First-principles data

Crystal & Space group & Case & Method & Remark & Result & observed \\
\hline
Al3PAsSb & Cm & - & PET-OMat-S+D3(BJ) (machine-learned potential) & - & isotropic shear modulus μ (Hill approximation) 36.57 GPa; modulus of elasticity (Hill average) 93.41 GPa; Poisson's ratio (Voigt–Reuss–Hill average) 0.277; theoretical Vickers hardness (Hv, empirical model) 5.522 GPa; polycrystalline longitudinal sound velocity 5.744 km/s; speed of sound (shear waves, polycrystal) 3.189 km/s & - \\
delafossite CuInO2 & R-3m & - & DFT-PBE & - & isotropic shear modulus μ (Hill approximation) 35.91 GPa; modulus of elasticity (Hill average) 97.96 GPa; elastic stiffness constant C11 163.2 GPa; elastic stiffness constant C12 68.53 GPa; elastic stiffness constant C13 93.06 GPa & - \\
ZrHf2TaSi8 & C222 & - & PET-OMat-S (machine-learned potential) & - & isotropic shear modulus μ (Hill approximation) 96.98 GPa; modulus of elasticity (Hill average) 236.3 GPa; Poisson's ratio (Voigt–Reuss–Hill average) 0.218; polycrystalline longitudinal sound velocity 6.024 km/s; speed of sound (shear waves, polycrystal) 3.617 km/s; elastic-constant Debye temperature TD 473.3 K & - \\
HfCo6Ge4Si2 & P-6m2 & - & MACE-MPA-0 (machine-learned potential) & - & isotropic shear modulus μ (Hill approximation) 93.14 GPa; modulus of elasticity (Hill average) 238.9 GPa; elastic stiffness constant C11 294.8 GPa; elastic stiffness constant C12 110.9 GPa; elastic stiffness constant C13 104.1 GPa; elastic stiffness constant C33 442.3 GPa & - \\
Na2TaNbO6 & P4/mmm & - & DFT-PBE & - & isotropic shear modulus μ (Hill approximation) 107.6 GPa; modulus of elasticity (Hill average) 271.2 GPa; elastic stiffness constant C11 323.6 GPa; elastic stiffness constant C12 169.6 GPa; elastic stiffness constant C13 71.14 GPa & - \\
hexagonal CdAu₂Ru₂Ge & P6̄m2, no. 187 & - & MACE-MPA-0 (machine-learned potential) & - & isotropic shear modulus μ (Hill approximation) 32.47 GPa; modulus of elasticity (Hill average) 91.07 GPa; elastic stiffness constant C11 221.4 GPa; elastic stiffness constant C12 147.7 GPa; elastic stiffness constant C13 97.61 GPa; elastic stiffness constant C33 274.9 GPa & - \\
rhombohedral Ta₅Zr₃C₈ & R3̄m, no. 166 & - & MACE-MPA-0 (machine-learned potential) & - & isotropic shear modulus μ (Hill approximation) 216.1 GPa; modulus of elasticity (Hill average) 536.0 GPa; elastic stiffness constant C11 615.3 GPa; elastic stiffness constant C12 188.8 GPa; elastic stiffness constant C13 218.8 GPa; elastic stiffness constant C33 610.3 GPa & - \\
rock-salt InP & Fm3̄m, no. 225 & - & MACE-MPA-0 (machine-learned potential) & - & isotropic shear modulus μ (Hill approximation) 36.61 GPa; modulus of elasticity (Hill average) 95.50 GPa; elastic stiffness constant C11 146.0 GPa; elastic stiffness constant C12 48.99 GPa; elastic stiffness constant C44 30.30 GPa; Poisson's ratio (Voigt–Reuss–Hill average) 0.304 & InP (F-43m): shear modulus = 33 GPa, Poisson's ratio = 0.36; InP (zincblende, F-43m): Young's modulus = 93.8 GPa (isotropic polycrystal average) \\
monoclinic V₂Nb₃N₅ & C2/m, no. 12 & - & PET-OMat-S (machine-learned potential) & not the ground state & isotropic shear modulus μ (Hill approximation) 54.53 GPa; modulus of elasticity (Hill average) 153.2 GPa; Poisson's ratio (Voigt–Reuss–Hill average) 0.405; polycrystalline longitudinal sound velocity 6.817 km/s; speed of sound (shear waves, polycrystal) 2.730 km/s; elastic-constant Debye temperature TD 424.2 K & - \\
trigonal Hg₂Cd₄S₃Se₃ & P3m1, no. 156 & - & Stillinger-Weber (force field) & - & isotropic shear modulus μ (Hill approximation) 30.35 GPa; modulus of elasticity (Hill average) 77.46 GPa; elastic stiffness constant C11 100.8 GPa; elastic stiffness constant C12 38.21 GPa; elastic stiffness constant C13 34.06 GPa; elastic stiffness constant C33 104.3 GPa & - \\
trigonal NbVN₂ & P3̄m1, no. 164 & - & MACE-MPA-0 (machine-learned potential) & - & isotropic shear modulus μ (Hill approximation) 142.5 GPa; modulus of elasticity (Hill average) 371.7 GPa; elastic stiffness constant C11 517.6 GPa; elastic stiffness constant C12 232.6 GPa; elastic stiffness constant C13 197.2 GPa; elastic stiffness constant C33 564.8 GPa & - \\
alpha-Li₃Sb & - & - & DFT-PBEsol & - & isotropic shear modulus μ (Hill approximation) 24.52 GPa; modulus of elasticity (Hill average) 56.77 GPa; elastic stiffness constant C11 72.87 GPa; elastic stiffness constant C12 14.43 GPa; elastic stiffness constant C13 -0.13 GPa & - \\
GaAlPBi & Pmm2 & on the lattice of GaAlPSb & PET-OMat-S (machine-learned potential) & - & isotropic shear modulus μ (Hill approximation) 31.36 GPa; modulus of elasticity (Hill average) 81.19 GPa; Poisson's ratio (Voigt–Reuss–Hill average) 0.294; polycrystalline longitudinal sound velocity 4.407 km/s; speed of sound (shear waves, polycrystal) 2.379 km/s; elastic-constant Debye temperature TD 269.6 K & - \\
orthorhombic LiAsCr₄O₈ & Imm2, no. 44 & - & SevenNet-0 (machine-learned potential) & doubtful & isotropic shear modulus μ (Hill approximation) 20.21 GPa; modulus of elasticity (Hill average) 57.77 GPa; Poisson's ratio (Voigt–Reuss–Hill average) 0.429; polycrystalline longitudinal sound velocity 6.018 km/s; speed of sound (shear waves, polycrystal) 2.124 km/s; elastic-constant Debye temperature TD 322.6 K & - \\
rhombohedral LiSbTe₂ & R3̄m, no. 166 & - & PET-MAD-S 1.6 (machine-learned potential) & - & isotropic shear modulus μ (Hill approximation) 20.00 GPa; modulus of elasticity (Hill average) 49.15 GPa; elastic stiffness constant C11 61.69 GPa; elastic stiffness constant C12 17.47 GPa; elastic stiffness constant C13 17.14 GPa; elastic stiffness constant C33 47.21 GPa & - \\
tetragonal AlIn₅P₆ & P4̄m2, no. 115 & - & PET-MAD-S 1.6 (machine-learned potential) & - & isotropic shear modulus μ (Hill approximation) 32.48 GPa; modulus of elasticity (Hill average) 83.84 GPa; elastic stiffness constant C11 117.1 GPa; elastic stiffness constant C12 29.78 GPa; elastic stiffness constant C13 52.97 GPa; elastic stiffness constant C33 94.54 GPa & - \\
monoclinic NiCoHfSi₂ & C2, no. 5 & - & SevenNet-0 (machine-learned potential) & - & isotropic shear modulus μ (Hill approximation) 45.34 GPa; modulus of elasticity (Hill average) 125.2 GPa; highest Gamma-point phonon wavenumber of the calculated cell 494.3 cm-1; ΔE vs. I4̄m2 order -4.007 meV/atom & - \\
monoclinic Al₂Ga₂As₃Sb & Pm, no. 6 & - & DFT (LDA) & - & isotropic shear modulus μ (Hill approximation) 41.03 GPa; modulus of elasticity (Hill average) 102.7 GPa; Poisson's ratio (Voigt–Reuss–Hill average) 0.251; theoretical Vickers hardness (Hv, empirical model) 6.196 GPa; polycrystalline longitudinal sound velocity 5.102 km/s & - \\
monoclinic HfZrSiTa & Pm, no. 6 & - & PET-MAD-S 1.6 (machine-learned potential) & - & isotropic shear modulus μ (Hill approximation) 46.53 GPa; modulus of elasticity (Hill average) 124.8 GPa; Poisson's ratio (Voigt–Reuss–Hill average) 0.341; polycrystalline longitudinal sound velocity 4.316 km/s; speed of sound (shear waves, polycrystal) 2.118 km/s; elastic-constant Debye temperature TD 264.6 K & - \\
Ba3BPO3 & P63/mmc & - & r2SCAN+rVV10 & - & isotropic shear modulus μ (Hill approximation) 30.93 GPa; modulus of elasticity (Hill average) 77.18 GPa; elastic stiffness constant C11 121.2 GPa; elastic stiffness constant C12 39.43 GPa; elastic stiffness constant C13 26.75 GPa & - \\
monoclinic MoWSi₄ & P2, no. 3 & - & DFT-PBEsol & doubtful & isotropic shear modulus μ (Hill approximation) 159.4 GPa; modulus of elasticity (Hill average) 388.0 GPa; Poisson's ratio (Voigt–Reuss–Hill average) 0.217; polycrystalline longitudinal sound velocity 7.348 km/s; speed of sound (shear waves, polycrystal) 4.417 km/s; elastic-constant Debye temperature TD 614.1 K & - \\
trigonal AlGaNP & P3m1, no. 156 & - & PET-OMat-S (machine-learned potential) & - & isotropic shear modulus μ (Hill approximation) 52.03 GPa; modulus of elasticity (Hill average) 132.7 GPa; elastic stiffness constant C11 163.2 GPa; elastic stiffness constant C12 54.45 GPa; elastic stiffness constant C13 56.03 GPa; elastic stiffness constant C33 238.7 GPa & - \\
trigonal Hg₂STe & P3m1, no. 156 & - & DFT-PBEsol & - & isotropic shear modulus μ (Hill approximation) 12.65 GPa; modulus of elasticity (Hill average) 34.87 GPa; elastic stiffness constant C11 63.96 GPa; elastic stiffness constant C12 41.05 GPa; elastic stiffness constant C13 34.17 GPa; elastic stiffness constant C33 82.37 GPa & - \\
hexagonal Ag₃Cu₃Ni₂ & P6̄m2, no. 187 & - & PET-OMat-S (machine-learned potential) & - & isotropic shear modulus μ (Hill approximation) 23.60 GPa; modulus of elasticity (Hill average) 66.21 GPa; elastic stiffness constant C11 156.7 GPa; elastic stiffness constant C12 131.6 GPa; elastic stiffness constant C13 59.57 GPa; elastic stiffness constant C33 207.1 GPa & - \\